Simulation summary

rev-vdW-DF2 gives Ti(C2H4)Br3* on γ-TiAl(110) with Al termination (remark: this method missed its lab check) a formation energy (against Ti(s), HBr(g), CH4(g) and H2(g)) of -3.97 eV. optB88-vdW//rev-vdW-DF2 gives RhO(hfac)/Rh(211) (hfac: hexafluoroacetylacetonate) (remark: the same calculation in rev-vdW-DF2 missed its lab check) a formation energy (against Rh(s), H2O(g), CH4(g), HF(g) and H2(g)) of 8.07 eV. rev-vdW-DF2 predicts that adsorbed CH3N(CH2)CH2CN(CH3)CH3 on Ni(111) (remark: this method missed its lab check) has a formation energy (against CH4(g), NH3(g) and H2(g)) of 5.19 eV. optB88-vdW//rev-vdW-DF2 predicts that adsorbed CCHCHCHO on Ru(10-11) (remark: the same calculation in rev-vdW-DF2 missed its lab check) has a formation energy (against CH4(g), H2O(g) and H2(g)) of 2.99 eV. DD-PBE0 predicts that the O-site N dopant in amorphous InGaZnO (In/Ga/Zn = 1/1/2) (EF at CBM, vs. ½N2 and ½O2, original O-site coordination: 1 Zn (1.97 Å) + 3 In (2.12, 2.17, 2.30 Å)) (remark: a learned potential made the glass; not checked against measurements, and a related check on crystals missed; one site in one model) has a formation energy (charge +1) of 6.09 eV and a formation energy (charge -1) of 3.27 eV. HISS predicts that O vacancy in a-InGaZnO4 (quench rate 3 K/ps) (site-averaged, EF at the CBM, relative to ½O2) (remark: a learned potential made the glass; not checked against measurements; some of its traps are shallow in r2SCAN, and may ionise in a larger cell) has a formation energy (charge 0) of 3.94 eV. RPBE//rev-vdW-DF2 predicts that AlH3Br adsorbed on Mo(110) (remark: the same calculation in rev-vdW-DF2 missed its lab check; a bond is so stretched that an adsorbate may be little more than its pieces; some starts fell apart, so it may be short-lived) has a formation energy (against Al(s), HBr(g) and H2(g)) of -2.92 eV. RPBE//rev-vdW-DF2 predicts that CH3C(O)CHC(CH2)O adsorbed on Co/Si-terminated CoSi(100) precovered with 15.4 Si per nm² (1.17 nm² cell) (remark: the same calculation in rev-vdW-DF2 missed its lab check on clean surfaces; the surface itself rearranges; an adsorbed state may be short-lived) has a formation energy (against CH4(g), H2O(g) and H2(g)) of 6.12 eV and a change in adsorption energy from the clean surface (positive if weaker) of -0.07 eV. RPBE//rev-vdW-DF2 gives adsorbed Zn(C2H5) on Cu(111) (remark: the same calculation in rev-vdW-DF2 missed its lab check) a formation energy (against Zn(s), CH4(g) and H2(g)) of 1.37 eV. optB88-vdW//rev-vdW-DF2 gives SiH on a tetragonal MoSi2(110) surface terminated by both Mo and Si atoms (remark: the same calculation in rev-vdW-DF2 missed its lab check) a formation energy (against SiH4(g) and H2(g)) of -0.62 eV. hybrid DFT (HSE06) predicts that a Si vacancy near the interface of HfO2/SiO2 on Si0.75Ge0.25(001) strained to Si (7.3 Å into the Si0.75Ge0.25 from interface 1, the upper (001) face of Si0.75Ge0.25 against SiO2, at a site bonded to 2 Ge + 2 Si, Fermi level at the VBM of Si0.75Ge0.25, against Si) (remark: one site in one model; a charge may be bound only by the small cell; an unsure charge correction; not checked against measurements) has a formation energy (charge -4) of 3.55 eV. RPBE//rev-vdW-DF2 predicts that WBr adsorbed on W(110) (remark: the same calculation in rev-vdW-DF2 missed its lab check; some starts fell apart, so it may be short-lived) has a formation energy (against W(s), HBr(g) and H2(g)) of -0.65 eV.